Calculated properties

Calculations on Cu2(AsO4)Cl in P21/m, #11 with r2SCAN+U yield a net moment of 0.0 μB per atom.

Calculations on K2Sr2PuO6 in C2/m, #12 with r2SCAN yield a net moment of 0.2 μB per atom.

With r2SCAN+U, we obtain for alpha-manganese tetrafluoride a net moment of 0.0 μB per atom.

With r2SCAN+rVV10, we obtain for ordered ScBr1.5Cl0.5 in C2/m, #12 a net moment of 0.0 μB per atom.

Calculations on Cs2MnTe2 in Ibam, #72 with r2SCAN+rVV10 yield a net moment of 0.0 μB per atom.

Calculations on CuPdF4 in P21/c with r2SCAN yield a net moment of 0.2 μB per atom.

With r2SCAN+U, we obtain for Cs2Mg3VF12 in C2/m a net moment of 0.1 μB per atom.

With r2SCAN+rVV10, we obtain for Ca4Sb2N in I4/mmm, #139 a net moment of 0.0 μB per atom.

With r2SCAN+U, we obtain for AlUTiO6 in P-31c, #163 a net moment of 0.0 μB per atom.

With r2SCAN, we obtain for WCo10B3 in Fm-3m, #225 a net moment of 0.8 μB per atom.

With r2SCAN+U, we obtain for CuGaF5 in Immm, #71 a net moment of 0.0 μB per atom.

With r2SCAN+rVV10, we obtain for TlMn2Se4 in P2/m a net moment of 1.0 μB per atom.

Calculations on C36H42Cr in C2, #5 with r2SCAN+rVV10 yield a net moment of 0.0 μB per atom.

Calculations on HfMn6GaGe5 in P6mm with r2SCAN yield a net moment of 0.0 μB per atom.

With r2SCAN+U+rVV10, we obtain for CoZrBr6 in C2/c, #15 a net moment of 0.0 μB per atom.

With r2SCAN, we obtain for V2MoFe in Fm-3m, #225 a net moment of 0.1 μB per atom.